First-principles data

Crystal & Symmetry & Case & Method & Remark & Result & lab value \\
\hline
Sn$_{3}$SSe$_{5}$ & #8 & 2D form, 1 layer thick & r2SCAN+rVV10 & doubtful & ionization potential 6.32 eV & - \\
cubic ZrBaO$_{3}$ & - & Sb replacing Zr, substituted fraction x = 1/7 & PBE & - & cell length a 4.241 Å; average bond length at the dopant site (6 nearest neighbors) 2.160 Å; change in cell volume per atom 0.715 % & - \\
YScO$_{3}$(100) surface & #12 & 5.8 Å thick film & RPBE & doubtful: it includes the strain energy of another functional's geometry & specific surface energy 0.65 J m⁻² & - \\
Ga$_{3}$NO$_{3}$(0001) surface & #176 & 4.7 Å thick film & PBEsol & - & ionization potential 5.46 eV & - \\
ordered Ti$_{0.5}$Zr$_{0.5}$O$_{2}$ & #65 & - & PBE & - & cell length a 6.778 Å; unit-cell parameter b 6.707 Å; c-axis lattice parameter 3.131 Å; crystallographic density D$_{x}$ 4.739 g/cc; avg. NN distance r$_{NN}$ 2.006 Å; mean Zr–neighbor distance (6 nearest neighbors) 2.099 Å & Ti0.5Zr0.5O2 (orthorhombic, Pbcn): density = 5.15 g/cm³ (theoretical density from unit cell) \\
SbSI & Pnma & - & PBE+D3(BJ) & doubtful & direction-averaged hole mass m$_{h}$ (harmonic mean) 0.584 mₑ & - \\
TaV5N6 & P-62m & - & r2SCAN & - & enthalpy of formation -1.27 eV per atom & - \\
2H-Ge(11$\bar{2}$0) surface & - & H-passivated thin film, t = 6.0 Å & HSE06 & - & calculated min. direct gap 3.039 eV & - \\
Fe$_{2}$MoB$_{4}$(001) surface & #71 & 6.3 Å thick film & LDA & - & net magnetic moment μ 0.39 μB per atom & - \\
TiAl$_{2}$BaO$_{6}$ & #148 & - & MACE-MPA-0 (machine-learned potential) & - & Hill-averaged shear modulus G$_{H}$ 43.25 GPa; E$_{VRH}$ 114.0 GPa; C$_{11}$ 244.1 GPa; C$_{12}$ 78.67 GPa; C$_{13}$ 38.81 GPa; C$_{33}$ 164.2 GPa & - \\
CsH$_{2}$PO$_{4}$ & #11 & Ge replacing P, substituted fraction x = 1/4 & HSE06@PBE & - & calculated width of the largest electronic gap close to E$_{F}$ 4.951 eV; calculated E$_{LUMO}$ − E$_{HOMO}$ 1.029 eV; total spin moment m$_{s}$ of the cell 1 μ_B; largest local magnetic moment (spin contribution) 0.196 μ_B & - \\
AuCuSn2 & P3m1 & - & r2SCAN & - & density of states within about 0.4 eV of the Fermi energy 0.315 states/eV per atom & - \\
NbTa$_{2}$HfC$_{4}$(010) surface & #12 & 6.3 Å thick film & PBEsol & - & calculated band-gap energy 0.00 eV & - \\
Si$_{2}$N$_{2}$O & - & (010)-oriented film, t ≈ 8 Å, outermost N atoms replaced with Sb & HSE06@PBE & - & electron affinity (EA) 2.36 eV & - \\
ordered Ge$_{0.5}$Sn$_{2}$Si$_{0.5}$N$_{4}$ & #6 & - & PBE & - & mean Si–neighbor distance (4 nearest neighbors) 1.803 Å; mean Sn–neighbor distance (4 nearest neighbors) 2.044 Å & - \\
Ni$_{2}$Pt$_{3}$Ru & #12 & - & PBE & - & density of states within about 0.4 eV of the Fermi energy 1.464 states/eV per atom; spin polarization around the Fermi energy -12.87 %; largest local magnetic moment (spin contribution) 0.568 μ_B & - \\